Relaxed structures from a DFT study of a Ga vacancy near the interface of pseudomorphic Al0.25Ga0.75N on GaN(0001)

They can include metastable forms and reference structures, such as a clean host or a free molecule. Learned potentials proposed many of the starting structures, and made any amorphous part.

A periodic cell (Al20Ga139N160, charge +1), relaxed in r2SCAN:
319
Lattice="12.7344 0 0 0 11.0283 0 0 0 25.7721" pbc="T T T"
N 3.171 1.816 0.681
N 6.356 1.821 0.72
N 9.546 1.817 0.676
N 12.73 1.817 0.728
N 1.583 4.572 0.727
N 4.765 4.573 0.721
N 7.949 4.575 0.715
N 11.14 4.572 0.721
N 3.174 7.338 0.723
N 6.356 7.334 0.67
N 9.543 7.335 0.716
N 12.726 7.333 0.674
N 1.584 10.09 0.722
N 4.761 10.092 0.724
N 7.951 10.09 0.717
N 11.134 10.091 0.722
Ga 7.955 0.903 1.338
Ga 11.132 0.902 1.349
Ga 9.542 3.651 1.338
Ga 1.578 6.416 1.343
Ga 4.77 6.416 1.34
Ga 7.943 6.417 1.335
Ga 11.139 6.415 1.338
Ga 6.356 9.165 1.338
Ga 9.542 9.171 1.349
Ga 12.726 9.165 1.342
Ga 1.589 0.896 1.357
Ga 4.758 0.905 1.35
Ga 3.175 3.645 1.352
Ga 6.358 3.657 1.352
Ga 12.728 3.651 1.361
Ga 3.171 9.173 1.362
N 1.582 0.873 3.328
N 4.754 0.899 3.315
N 7.949 0.896 3.298
N 11.139 0.891 3.318
N 3.17 3.632 3.319
N 9.54 3.645 3.298
N 12.728 3.634 3.323
N 6.355 3.651 3.307
N 1.576 6.405 3.305
N 4.762 6.404 3.299
N 7.942 6.407 3.293
N 11.132 6.402 3.299
N 3.162 9.167 3.322
N 6.35 9.163 3.296
N 9.54 9.164 3.306
N 12.721 9.157 3.304
Ga 6.355 1.813 3.933
Ga 9.541 1.81 3.934
Ga 1.583 4.567 3.939
Ga 4.762 4.566 3.937
Ga 7.949 4.569 3.928
Ga 11.132 4.561 3.93
Ga 3.172 7.325 3.936
Ga 6.352 7.326 3.932
Ga 9.535 7.321 3.922
Ga 12.719 7.323 3.933
Ga 4.761 10.084 3.94
Ga 7.942 10.084 3.925
Ga 11.134 10.074 3.936
Ga 0.002 1.798 3.961
Ga 3.161 1.797 3.971
Ga 1.565 10.063 3.969
N 6.354 1.812 5.893
N 9.548 1.803 5.894
N 11.139 4.545 5.89
N 1.583 4.562 5.9
N 4.756 4.556 5.898
N 7.951 4.563 5.888
N 3.169 7.322 5.888
N 6.349 7.323 5.889
N 9.533 7.315 5.879
N 12.709 7.308 5.895
N 4.755 10.087 5.892
N 7.94 10.083 5.881
N 11.127 10.068 5.904
N 0.022 1.777 5.95
N 3.135 1.773 5.963
N 1.535 10.024 5.965
Ga 4.771 0.887 6.536
Ga 7.948 0.889 6.516
Ga 11.133 0.88 6.522
Ga 0 3.636 6.527
Ga 3.166 3.638 6.538
Ga 9.54 3.642 6.521
Ga 6.357 3.65 6.524
Ga 1.583 6.406 6.513
Ga 4.756 6.404 6.523
Ga 7.94 6.403 6.515
Ga 11.115 6.384 6.508
Ga 6.348 9.165 6.521
Ga 9.519 9.152 6.508
Ga 1.574 0.796 6.598
Ga 12.671 9.112 6.612
Ga 3.172 9.154 6.572
N 11.179 0.847 8.48
N 4.785 0.92 8.492
N 7.968 0.902 8.473
N 0.02 3.625 8.491
N 3.158 3.649 8.498
N 9.561 3.641 8.479
N 6.365 3.663 8.483
N 4.757 6.411 8.477
N 7.944 6.408 8.47
N 11.124 6.4 8.461
N 1.555 6.458 8.467
N 3.268 9.161 8.472
N 6.386 9.182 8.474
N 9.543 9.161 8.464
N 1.634 0.68 8.776
Ga 12.685 7.44 9.012
Ga 11.205 9.995 9.032
Ga 6.387 1.831 9.118
Ga 9.56 1.8 9.11
Ga 1.581 4.613 9.121
Ga 4.774 4.589 9.114
Ga 7.963 4.577 9.11
Ga 11.144 4.577 9.111
Ga 6.354 7.343 9.097
Ga 9.532 7.324 9.095
Ga 3.163 7.378 9.09
Ga 4.781 10.102 9.099
Ga 7.967 10.097 9.108
Ga 3.252 1.844 9.195
Ga 12.68 1.826 9.18
N 1.494 10.449 9.368
N 1.611 10.362 10.756
N 0.015 7.412 10.987
N 9.553 7.366 11.049
N 11.175 10.126 11.004
N 9.57 1.85 11.058
N 3.242 1.916 11.114
N 6.391 1.859 11.072
N 12.729 1.887 11.098
N 1.6 4.633 11.071
N 4.79 4.636 11.069
N 7.974 4.61 11.065
N 11.149 4.628 11.061
N 3.177 7.389 11.051
N 6.375 7.376 11.053
N 7.975 10.131 11.063
N 4.8 10.155 11.06
Ga 0.004 9.218 11.632
Ga 3.238 9.217 11.624
Ga 7.978 0.938 11.711
Ga 11.146 0.929 11.705
Ga 4.813 0.953 11.734
Ga 1.631 1.067 11.715
Ga 0 3.733 11.714
Ga 3.207 3.75 11.734
Ga 6.38 3.701 11.701
Ga 9.561 3.692 11.706
Ga 7.962 6.449 11.701
Ga 1.588 6.475 11.68
Ga 4.788 6.47 11.7
Ga 11.15 6.471 11.678
Ga 6.39 9.206 11.702
Ga 9.566 9.203 11.672
N 1.636 0.971 13.646
N 0.009 3.707 13.648
N 6.374 3.703 13.645
N 1.562 6.484 13.638
N 11.19 6.486 13.637
N 0.036 9.199 13.588
N 3.171 9.239 13.567
N 9.569 9.215 13.618
N 4.76 0.966 13.678
N 8.002 0.96 13.665
N 11.122 0.955 13.655
N 3.191 3.68 13.679
N 9.563 3.663 13.662
N 4.809 6.486 13.656
N 7.936 6.474 13.658
N 6.375 9.179 13.657
Al 0.012 7.387 14.245
Ga 0.003 1.868 14.284
Al 3.201 1.874 14.277
Ga 6.384 1.866 14.295
Al 9.561 1.861 14.272
Ga 1.597 4.632 14.29
Ga 4.788 4.63 14.293
Ga 7.969 4.619 14.286
Ga 11.149 4.629 14.282
Ga 3.183 7.389 14.257
Al 6.376 7.377 14.268
Ga 9.56 7.377 14.272
Ga 1.604 10.147 14.273
Ga 4.782 10.135 14.27
Ga 7.973 10.131 14.279
Ga 11.157 10.131 14.267
N 0.006 7.383 16.138
N 0.007 1.894 16.232
N 3.188 1.86 16.163
N 6.375 1.893 16.243
N 9.56 1.856 16.161
N 1.565 4.604 16.238
N 4.813 4.6 16.242
N 7.935 4.595 16.237
N 11.179 4.602 16.233
N 3.187 7.417 16.213
N 6.374 7.371 16.158
N 9.558 7.407 16.225
N 1.629 10.114 16.219
N 4.745 10.107 16.222
N 7.998 10.109 16.231
N 11.124 10.107 16.218
Ga 1.604 0.944 16.847
Ga 4.774 0.939 16.845
Ga 7.974 0.939 16.848
Ga 11.144 0.938 16.844
Al 0.004 3.698 16.841
Ga 3.188 3.692 16.849
Al 6.374 3.696 16.847
Ga 9.558 3.688 16.848
Ga 1.589 6.465 16.838
Ga 4.784 6.461 16.842
Ga 7.959 6.455 16.844
Ga 11.156 6.461 16.84
Ga 0.008 9.203 16.844
Al 3.188 9.21 16.838
Ga 6.373 9.201 16.841
Al 9.559 9.206 16.835
N 0.002 3.686 18.729
N 6.369 3.687 18.735
N 3.184 9.202 18.726
N 9.555 9.201 18.725
N 1.627 0.948 18.799
N 4.744 0.947 18.798
N 7.995 0.948 18.801
N 11.113 0.947 18.797
N 3.185 3.649 18.801
N 9.554 3.648 18.801
N 1.561 6.466 18.793
N 4.808 6.466 18.797
N 7.929 6.463 18.799
N 11.18 6.465 18.795
N 0.004 9.163 18.795
N 6.369 9.164 18.796
Al 3.186 1.848 19.409
Al 9.554 1.847 19.409
Ga 0.002 1.855 19.41
Ga 6.369 1.854 19.41
Ga 1.587 4.604 19.409
Ga 4.782 4.604 19.41
Ga 7.956 4.602 19.411
Ga 11.151 4.603 19.41
Al 0.003 7.363 19.408
Ga 3.184 7.37 19.41
Al 6.368 7.362 19.406
Ga 9.554 7.369 19.408
Ga 1.6 10.116 19.412
Ga 4.771 10.115 19.41
Ga 7.968 10.114 19.409
Ga 11.139 10.115 19.41
N 3.182 1.839 21.297
N 9.551 1.838 21.297
N 0 7.354 21.296
N 6.365 7.353 21.295
N -0.001 1.877 21.367
N 6.365 1.876 21.367
N 1.557 4.578 21.366
N 4.806 4.578 21.367
N 7.925 4.577 21.368
N 11.175 4.577 21.367
N 3.181 7.392 21.367
N 9.551 7.391 21.365
N 1.623 10.091 21.367
N 4.74 10.091 21.366
N 7.991 10.09 21.366
N 11.109 10.091 21.366
Ga 1.597 0.923 21.976
Ga 4.766 0.923 21.976
Ga 7.964 0.923 21.974
Ga 11.136 0.923 21.976
Al -0.001 3.676 21.976
Ga 3.181 3.668 21.975
Al 6.365 3.676 21.975
Ga 9.55 3.668 21.974
Ga 1.584 6.437 21.976
Ga 4.78 6.437 21.974
Ga 7.951 6.437 21.972
Ga 11.148 6.437 21.974
Al 3.181 9.19 21.976
Ga 6.365 9.183 21.974
Al 9.549 9.19 21.974
Ga 12.733 9.183 21.976
N 1.621 0.929 23.934
N 4.734 0.93 23.934
N 7.989 0.931 23.933
N 11.105 0.93 23.934
N 3.177 3.625 23.934
N 9.547 3.626 23.932
N 6.361 3.667 23.869
N 12.731 3.665 23.871
N 1.552 6.443 23.934
N 4.803 6.444 23.933
N 7.919 6.445 23.93
N 11.173 6.443 23.932
N 6.36 9.142 23.932
N 12.73 9.141 23.933
N 3.178 9.182 23.87
N 9.546 9.182 23.868
Al 3.177 1.827 24.549
Ga 6.361 1.832 24.536
Al 9.547 1.827 24.545
Ga 12.731 1.831 24.541
Ga 1.583 4.582 24.54
Ga 4.772 4.582 24.537
Ga 7.95 4.583 24.532
Ga 11.143 4.582 24.536
Ga 3.178 7.348 24.538
Al 6.361 7.342 24.542
Ga 9.546 7.347 24.533
Al 12.729 7.342 24.545
Ga 1.59 10.098 24.538
Ga 4.764 10.098 24.539
Ga 7.957 10.097 24.534
Ga 11.134 10.098 24.537

A periodic cell (Al20Ga139N160, charge +1), relaxed in r2SCAN:
319
Lattice="12.7344 0 0 0 11.0283 0 0 0 25.7721" pbc="T T T"
N 0.006 1.833 0.704
N 3.182 1.83 0.668
N 6.367 1.833 0.715
N 9.543 1.832 0.66
N 1.591 4.586 0.708
N 4.775 4.587 0.714
N 7.953 4.587 0.709
N 11.144 4.581 0.705
N 0 7.342 0.658
N 3.183 7.35 0.713
N 6.364 7.348 0.668
N 9.548 7.343 0.705
N 1.595 10.101 0.706
N 4.772 10.101 0.717
N 7.956 10.102 0.71
N 11.14 10.102 0.707
Ga 1.597 0.91 1.332
Ga 4.769 0.916 1.334
Ga 7.962 0.913 1.334
Ga 11.137 0.924 1.31
Ga 0.003 3.667 1.337
Ga 3.182 3.662 1.333
Ga 6.365 3.669 1.346
Ga 9.547 3.663 1.325
Ga 1.587 6.427 1.326
Ga 4.778 6.429 1.333
Ga 7.949 6.428 1.326
Ga 11.147 6.423 1.316
Ga 0.003 9.174 1.316
Ga 3.18 9.185 1.348
Ga 6.366 9.178 1.336
Ga 9.546 9.18 1.328
N 1.593 0.9 3.296
N 4.773 0.913 3.292
N 7.96 0.904 3.3
N 11.139 0.932 3.261
N 0.005 3.665 3.292
N 3.181 3.662 3.294
N 6.364 3.666 3.302
N 9.543 3.665 3.284
N 1.59 6.421 3.283
N 4.775 6.426 3.293
N 7.948 6.423 3.285
N 11.143 6.411 3.272
N 0.001 9.172 3.273
N 3.177 9.185 3.307
N 6.369 9.181 3.302
N 9.547 9.173 3.283
Ga 0.003 1.827 3.916
Ga 3.181 1.825 3.93
Ga 6.365 1.828 3.926
Ga 9.55 1.832 3.918
Ga 1.592 4.587 3.925
Ga 4.77 4.587 3.927
Ga 7.957 4.588 3.921
Ga 11.142 4.574 3.911
Ga 3.179 7.342 3.921
Ga 6.363 7.342 3.928
Ga 9.553 7.327 3.896
Ga 12.728 7.331 3.904
Ga 1.578 10.092 3.935
Ga 4.773 10.105 3.925
Ga 7.967 10.093 3.928
Ga 11.143 10.12 3.852
N 9.563 7.316 5.85
N 11.14 10.155 5.779
N 0.005 1.826 5.873
N 3.181 1.823 5.885
N 6.374 1.828 5.891
N 9.547 1.832 5.881
N 1.591 4.59 5.887
N 4.771 4.589 5.887
N 7.958 4.594 5.884
N 11.143 4.555 5.865
N 3.175 7.341 5.874
N 6.363 7.347 5.891
N 12.717 7.324 5.858
N 1.549 10.074 5.921
N 4.778 10.108 5.881
N 7.995 10.079 5.921
Ga 9.634 9.16 6.428
Ga 1.588 0.89 6.545
Ga 4.774 0.914 6.519
Ga 7.967 0.907 6.501
Ga 11.146 0.925 6.493
Ga 0.007 3.657 6.516
Ga 3.179 3.664 6.522
Ga 6.367 3.676 6.512
Ga 9.546 3.668 6.512
Ga 1.582 6.434 6.508
Ga 4.763 6.431 6.523
Ga 7.963 6.435 6.505
Ga 11.143 6.38 6.506
Ga 3.172 9.182 6.537
Ga 6.367 9.184 6.507
Ga 12.646 9.169 6.454
N 10.246 8.941 8.303
N 11.93 8.923 8.291
N 1.6 1.056 8.439
N 3.315 9.113 8.421
N 4.789 0.933 8.48
N 7.967 0.933 8.473
N 11.145 0.999 8.466
N 0.017 3.669 8.475
N 3.188 3.699 8.48
N 6.372 3.701 8.476
N 9.523 3.661 8.471
N 11.137 6.259 8.458
N 4.772 6.44 8.48
N 1.553 6.472 8.47
N 7.98 6.469 8.47
N 6.397 9.19 8.473
Ga 0.039 1.849 9.14
Ga 3.181 1.833 9.125
Ga 6.346 1.883 9.122
Ga 9.541 1.866 9.134
Ga 11.137 4.502 9.135
Ga 1.59 4.614 9.112
Ga 4.77 4.607 9.123
Ga 7.963 4.615 9.115
Ga 6.367 7.35 9.12
Ga 9.633 7.254 9.109
Ga 12.64 7.275 9.111
Ga 3.151 7.375 9.127
Ga 4.718 10.128 9.123
Ga 7.727 10.263 9.224
Ga 11.204 10.343 9.283
N 6.376 1.844 11.073
N 9.553 1.848 11.081
N 3.191 1.854 11.073
N 12.732 1.853 11.088
N 1.592 4.612 11.068
N 4.777 4.604 11.073
N 7.963 4.61 11.069
N 11.137 4.588 11.085
N 3.182 7.353 11.075
N 6.369 7.36 11.066
N 9.559 7.358 11.055
N 12.717 7.361 11.052
N 4.79 10.123 11.072
N 7.964 10.121 11.087
N 1.584 10.124 11.241
N 11.145 10.157 11.15
Ga 1.599 0.926 11.707
Ga 4.772 0.932 11.721
Ga 7.967 0.954 11.749
Ga 0.009 3.69 11.719
Ga 3.182 3.688 11.716
Ga 6.368 3.692 11.709
Ga 9.545 3.689 11.733
Ga 1.586 6.449 11.711
Ga 4.771 6.441 11.716
Ga 7.959 6.444 11.715
Ga 11.145 6.429 11.725
Ga 0.016 9.191 11.719
Ga 3.176 9.203 11.677
Ga 6.347 9.179 11.736
Ga 9.561 9.183 11.712
Ga 11.149 0.973 11.78
N 6.369 3.684 13.65
N 9.547 9.197 13.646
N 4.747 0.947 13.674
N 7.991 0.945 13.686
N 1.623 0.959 13.688
N 11.111 0.957 13.711
N 9.546 3.648 13.683
N 0 3.689 13.659
N 3.184 3.654 13.672
N 1.556 6.462 13.668
N 4.808 6.459 13.671
N 7.929 6.461 13.668
N 11.17 6.456 13.674
N 3.193 9.195 13.651
N 6.37 9.163 13.677
N 12.723 9.155 13.689
Ga 6.363 1.85 14.303
Ga 0.009 1.855 14.313
Al 3.186 1.852 14.282
Al 9.548 1.853 14.306
Ga 1.594 4.607 14.297
Ga 4.776 4.604 14.294
Ga 7.956 4.606 14.3
Ga 11.142 4.601 14.302
Ga 3.183 7.359 14.289
Al 6.367 7.357 14.283
Ga 9.55 7.358 14.3
Al 12.732 7.354 14.287
Ga 1.594 10.119 14.276
Ga 4.774 10.12 14.296
Ga 7.96 10.115 14.304
Ga 11.14 10.116 14.303
N 3.186 1.846 16.173
N 9.547 1.846 16.187
N 1.561 4.584 16.248
N 4.807 4.583 16.246
N 7.926 4.585 16.25
N 3.183 7.393 16.243
N 6.367 7.358 16.171
N 9.55 7.394 16.248
N 12.733 7.355 16.175
N 1.622 10.097 16.239
N 4.745 10.098 16.247
N 7.99 10.097 16.25
N 0.001 1.882 16.26
N 6.367 1.88 16.25
N 11.172 4.583 16.252
N 11.109 10.097 16.252
Al 3.181 9.196 16.845
Ga 1.601 0.926 16.854
Ga 4.768 0.929 16.857
Ga 7.962 0.928 16.863
Ga 11.136 0.928 16.861
Al 0.001 3.685 16.856
Ga 3.184 3.676 16.856
Al 6.366 3.683 16.853
Ga 9.549 3.678 16.863
Ga 1.586 6.442 16.856
Ga 4.781 6.442 16.854
Ga 7.951 6.443 16.858
Ga 11.147 6.442 16.859
Ga 0.002 9.189 16.852
Ga 6.366 9.187 16.857
Al 9.55 9.195 16.855
N -0.001 3.68 18.742
N 6.366 3.679 18.741
N 3.183 9.193 18.735
N 9.549 9.193 18.742
N 1.625 0.94 18.808
N 4.742 0.94 18.808
N 7.99 0.94 18.813
N 11.109 0.94 18.812
N 3.183 3.641 18.808
N 9.549 3.642 18.813
N 1.559 6.456 18.808
N 4.807 6.455 18.806
N 7.925 6.455 18.809
N 11.174 6.456 18.81
N 0 9.155 18.806
N 6.366 9.155 18.808
Ga 0.001 1.847 19.414
Al 3.183 1.84 19.413
Ga 6.365 1.848 19.417
Al 9.55 1.84 19.415
Ga 1.587 4.595 19.415
Ga 4.78 4.595 19.415
Ga 7.951 4.595 19.417
Ga 11.148 4.595 19.417
Al 0 7.355 19.412
Ga 3.184 7.362 19.413
Al 6.365 7.354 19.414
Ga 9.549 7.361 19.417
Ga 1.598 10.108 19.413
Ga 4.768 10.108 19.414
Ga 7.963 10.108 19.417
Ga 11.137 10.107 19.415
N 3.184 1.838 21.3
N 9.549 1.837 21.301
N 0 7.351 21.299
N 6.365 7.352 21.3
N 0 1.875 21.369
N 6.365 1.875 21.371
N 1.559 4.576 21.37
N 4.807 4.576 21.37
N 7.924 4.576 21.371
N 11.175 4.575 21.371
N 3.184 7.39 21.369
N 9.549 7.389 21.371
N 1.625 10.089 21.369
N 4.741 10.09 21.369
N 7.99 10.089 21.371
N 11.109 10.089 21.37
Ga 1.599 0.922 21.971
Ga 4.768 0.921 21.975
Ga 7.963 0.922 21.973
Ga 11.136 0.922 21.972
Al 0 3.675 21.972
Ga 3.183 3.667 21.973
Al 6.365 3.675 21.975
Ga 9.549 3.668 21.972
Ga 1.586 6.436 21.972
Ga 4.78 6.436 21.974
Ga 7.95 6.436 21.973
Ga 11.148 6.436 21.971
Ga 0 9.182 21.971
Al 3.183 9.189 21.974
Ga 6.365 9.182 21.974
Al 9.549 9.189 21.974
N 1.628 0.935 23.926
N 4.74 0.934 23.932
N 7.99 0.935 23.928
N 11.107 0.936 23.929
N 3.184 3.631 23.93
N 9.548 3.632 23.927
N 0 3.672 23.863
N 6.364 3.671 23.868
N 1.558 6.449 23.928
N 4.809 6.449 23.931
N 7.921 6.449 23.929
N 11.176 6.448 23.927
N 0 9.146 23.927
N 6.364 9.146 23.93
N 3.184 9.186 23.866
N 9.548 9.187 23.866
Ga 0.003 1.838 24.523
Al 3.183 1.833 24.539
Ga 6.366 1.838 24.531
Al 9.547 1.834 24.533
Ga 1.589 4.588 24.526
Ga 4.777 4.589 24.531
Ga 7.952 4.588 24.527
Ga 11.145 4.586 24.523
Al 0 7.346 24.532
Al 6.364 7.349 24.539
Ga 3.183 7.353 24.53
Ga 9.549 7.351 24.524
Ga 1.596 10.103 24.525
Ga 4.77 10.102 24.533
Ga 7.959 10.104 24.527
Ga 11.138 10.103 24.524

A periodic cell (Al20Ga139N160, charge +2, net moment 1 μB), relaxed in r2SCAN:
319
Lattice="12.7344 0 0 0 11.0283 0 0 0 25.7721" pbc="T T T"
N 3.181 1.835 0.671
N 6.362 1.837 0.716
N 9.547 1.835 0.67
N 12.732 1.838 0.717
N 1.587 4.59 0.717
N 4.772 4.592 0.716
N 7.953 4.591 0.714
N 11.141 4.589 0.716
N 12.731 7.35 0.677
N 3.18 7.352 0.716
N 6.362 7.35 0.67
N 9.545 7.35 0.716
N 1.589 10.106 0.721
N 4.769 10.107 0.715
N 7.954 10.106 0.715
N 11.137 10.106 0.723
Ga 1.595 0.922 1.332
Ga 4.766 0.919 1.337
Ga 7.958 0.92 1.332
Ga 11.134 0.924 1.329
Ga 3.182 3.666 1.336
Ga 6.362 3.673 1.345
Ga 9.545 3.668 1.331
Ga 12.732 3.673 1.346
Ga 1.588 6.43 1.331
Ga 4.776 6.433 1.335
Ga 7.946 6.432 1.331
Ga 11.14 6.43 1.327
Ga 3.183 9.187 1.344
Ga 6.36 9.182 1.334
Ga 9.541 9.186 1.338
Ga 12.732 9.182 1.331
N 1.591 0.918 3.297
N 4.767 0.916 3.298
N 7.955 0.917 3.294
N 11.137 0.922 3.297
N 3.179 3.667 3.299
N 6.361 3.673 3.301
N 9.544 3.67 3.294
N 12.731 3.67 3.306
N 1.59 6.428 3.298
N 4.769 6.432 3.297
N 7.948 6.431 3.293
N 11.134 6.426 3.294
N 3.18 9.187 3.304
N 6.357 9.185 3.297
N 9.539 9.185 3.301
N 12.73 9.185 3.314
Ga 0.002 1.833 3.931
Ga 3.181 1.834 3.938
Ga 6.36 1.835 3.922
Ga 9.541 1.837 3.923
Ga 1.592 4.586 3.925
Ga 4.77 4.592 3.925
Ga 7.952 4.592 3.92
Ga 11.136 4.584 3.92
Ga 6.359 7.349 3.927
Ga 9.538 7.344 3.915
Ga 12.729 7.329 3.892
Ga 3.183 7.352 3.931
Ga 1.603 10.116 3.906
Ga 4.769 10.108 3.933
Ga 7.943 10.109 3.92
Ga 11.121 10.115 3.886
N 0.004 1.826 5.894
N 3.173 1.825 5.898
N 6.364 1.835 5.885
N 9.549 1.831 5.887
N 1.588 4.591 5.891
N 4.769 4.592 5.886
N 7.955 4.591 5.883
N 11.139 4.587 5.885
N 9.541 7.346 5.881
N 12.724 7.332 5.893
N 3.174 7.358 5.894
N 6.359 7.35 5.888
N 1.583 10.104 5.903
N 4.757 10.107 5.895
N 7.949 10.107 5.885
N 11.121 10.109 5.89
Ga 12.723 9.183 6.288
Ga 4.773 0.917 6.517
Ga 7.951 0.917 6.51
Ga 11.143 0.93 6.505
Ga -0.001 3.668 6.514
Ga 3.182 3.667 6.516
Ga 6.361 3.673 6.511
Ga 9.542 3.672 6.506
Ga 1.603 6.423 6.506
Ga 4.768 6.43 6.516
Ga 7.944 6.426 6.51
Ga 11.117 6.417 6.5
Ga 6.351 9.189 6.514
Ga 9.524 9.176 6.5
Ga 1.59 0.902 6.573
Ga 3.168 9.193 6.572
N 4.789 0.927 8.478
N 7.967 0.919 8.472
N 11.159 0.898 8.472
N 1.6 0.975 8.497
N 3.188 3.685 8.478
N 6.371 3.675 8.475
N 9.551 3.67 8.47
N 12.727 3.679 8.48
N 4.772 6.427 8.477
N 7.954 6.429 8.472
N 11.124 6.433 8.465
N 1.58 6.452 8.473
N 3.236 9.165 8.497
N 6.373 9.192 8.476
N 9.548 9.178 8.467
Ga 0.021 1.825 9.102
Ga 3.191 1.826 9.095
Ga 6.372 1.841 9.107
Ga 9.545 1.839 9.106
Ga 1.596 4.58 9.104
Ga 4.781 4.595 9.101
Ga 7.955 4.593 9.106
Ga 11.134 4.574 9.105
Ga 9.53 7.341 9.109
Ga 12.716 7.263 9.113
Ga 3.186 7.368 9.1
Ga 6.359 7.354 9.099
Ga 4.765 10.122 9.096
Ga 7.94 10.12 9.103
Ga 11.066 10.135 9.114
N 1.496 10.058 9.575
N 1.639 10.141 10.771
N 0.005 7.353 11.041
N 11.153 10.116 11.046
N 3.209 1.849 11.061
N 6.378 1.838 11.066
N 9.562 1.836 11.058
N 12.73 1.841 11.066
N 1.597 4.601 11.064
N 4.785 4.597 11.063
N 7.967 4.597 11.064
N 11.139 4.597 11.06
N 3.186 7.34 11.065
N 6.371 7.358 11.059
N 9.552 7.353 11.063
N 4.8 10.128 11.065
N 7.968 10.12 11.06
Ga 4.797 0.933 11.722
Ga 7.966 0.928 11.714
Ga 11.14 0.94 11.722
Ga 1.609 1.106 11.739
Ga 3.203 3.701 11.711
Ga 6.378 3.676 11.701
Ga 9.546 3.674 11.713
Ga 12.729 3.702 11.702
Ga 1.608 6.425 11.721
Ga 4.803 6.417 11.711
Ga 7.954 6.428 11.711
Ga 11.115 6.413 11.716
Ga 3.352 9.108 11.725
Ga 6.397 9.187 11.71
Ga 9.523 9.181 11.704
Ga 12.585 9.101 11.755
N 1.628 0.932 13.644
N 0.004 3.676 13.64
N 6.372 3.68 13.643
N 0.011 9.16 13.647
N 3.18 9.198 13.617
N 9.56 9.193 13.637
N 4.752 0.941 13.669
N 7.996 0.939 13.666
N 11.115 0.936 13.665
N 3.186 3.643 13.663
N 9.556 3.643 13.664
N 1.562 6.453 13.662
N 4.808 6.456 13.663
N 7.933 6.454 13.664
N 11.181 6.456 13.659
N 6.372 9.158 13.662
Al 3.203 1.846 14.284
Ga 6.377 1.846 14.298
Al 9.549 1.844 14.283
Ga 12.726 1.846 14.301
Ga 1.596 4.591 14.298
Ga 4.783 4.597 14.296
Ga 7.962 4.598 14.295
Ga 11.143 4.594 14.297
Al 0.006 7.338 14.289
Ga 3.187 7.343 14.298
Al 6.373 7.354 14.28
Ga 9.55 7.353 14.297
Ga 1.602 10.114 14.292
Ga 4.792 10.122 14.298
Ga 7.962 10.115 14.297
Ga 11.131 10.122 14.307
N 3.183 1.838 16.163
N 9.556 1.839 16.167
N 0.005 1.874 16.238
N 6.37 1.875 16.243
N 1.563 4.58 16.24
N 4.808 4.579 16.241
N 7.931 4.579 16.241
N 11.177 4.58 16.24
N 0.003 7.357 16.164
N 3.185 7.393 16.235
N 6.37 7.354 16.165
N 9.554 7.39 16.239
N 1.625 10.093 16.226
N 4.744 10.091 16.237
N 7.994 10.092 16.24
N 11.117 10.091 16.24
Ga 1.602 0.925 16.86
Ga 4.772 0.925 16.858
Ga 7.968 0.925 16.859
Ga 11.137 0.926 16.862
Al 0.002 3.68 16.853
Ga 3.186 3.671 16.858
Al 6.37 3.678 16.852
Ga 9.552 3.671 16.859
Ga 1.588 6.438 16.86
Ga 4.786 6.438 16.857
Ga 7.954 6.437 16.858
Ga 11.149 6.438 16.86
Ga 0.003 9.184 16.862
Al 3.187 9.192 16.852
Ga 6.37 9.182 16.857
Al 9.551 9.19 16.854
N 0.001 3.676 18.736
N 6.368 3.677 18.736
N 3.182 9.192 18.734
N 9.553 9.191 18.737
N 1.625 0.937 18.804
N 4.742 0.938 18.803
N 7.993 0.939 18.806
N 11.111 0.938 18.806
N 3.184 3.638 18.805
N 9.552 3.639 18.806
N 1.56 6.453 18.804
N 4.808 6.454 18.804
N 7.927 6.453 18.805
N 11.177 6.453 18.805
N 0.002 9.153 18.805
N 6.367 9.153 18.804
Ga 0.001 1.846 19.42
Al 3.185 1.838 19.416
Ga 6.368 1.846 19.418
Al 9.551 1.839 19.417
Ga 1.587 4.592 19.419
Ga 4.782 4.592 19.418
Ga 7.954 4.592 19.418
Ga 11.149 4.592 19.419
Al 0.001 7.352 19.418
Ga 3.184 7.36 19.419
Al 6.368 7.353 19.415
Ga 9.551 7.359 19.42
Ga 1.599 10.106 19.422
Ga 4.77 10.106 19.418
Ga 7.966 10.107 19.419
Ga 11.137 10.106 19.421
N 3.182 1.837 21.3
N 9.551 1.837 21.301
N 0 7.352 21.302
N 6.366 7.352 21.3
N 0 1.875 21.371
N 6.366 1.875 21.369
N 1.558 4.576 21.37
N 4.807 4.576 21.369
N 7.925 4.575 21.37
N 11.175 4.576 21.371
N 3.182 7.39 21.37
N 9.551 7.39 21.372
N 1.623 10.09 21.372
N 4.741 10.089 21.369
N 7.991 10.089 21.371
N 11.11 10.089 21.372
Ga 1.598 0.923 21.979
Ga 4.768 0.922 21.977
Ga 7.964 0.922 21.977
Ga 11.135 0.922 21.979
Al -0.001 3.676 21.978
Ga 3.183 3.668 21.977
Al 6.366 3.675 21.977
Ga 9.55 3.668 21.977
Ga 1.584 6.436 21.979
Ga 4.781 6.436 21.977
Ga 7.951 6.436 21.977
Ga 11.149 6.436 21.979
Ga -0.001 9.182 21.98
Al 3.183 9.19 21.979
Ga 6.366 9.182 21.977
Al 9.55 9.19 21.979
N 1.625 0.937 23.934
N 4.738 0.937 23.931
N 7.991 0.938 23.932
N 11.106 0.937 23.935
N 3.181 3.634 23.932
N 9.548 3.634 23.932
N 6.364 3.675 23.869
N 12.733 3.674 23.87
N 1.554 6.451 23.935
N 4.807 6.452 23.932
N 7.921 6.452 23.932
N 11.175 6.452 23.935
N 6.364 9.149 23.932
N 12.732 9.148 23.937
N 3.181 9.189 23.871
N 9.549 9.189 23.872
Al 3.182 1.837 24.542
Ga 6.364 1.841 24.532
Al 9.547 1.836 24.541
Ga 12.733 1.841 24.532
Ga 1.587 4.59 24.533
Ga 4.777 4.591 24.533
Ga 7.952 4.591 24.531
Ga 11.144 4.59 24.532
Al 12.732 7.35 24.544
Ga 3.182 7.355 24.532
Al 6.364 7.351 24.541
Ga 9.547 7.354 24.53
Ga 1.594 10.105 24.534
Ga 4.769 10.106 24.532
Ga 7.958 10.106 24.531
Ga 11.136 10.105 24.534
